Calculated properties

* tetragonal TiZn in #123: DFT (LDA) density of electronic states g(E) within roughly 0.2 eV on either side of the Fermi level 1.071 states/eV per atom, Fermi velocity averaged over the Fermi surface 3.055 10⁵ m/s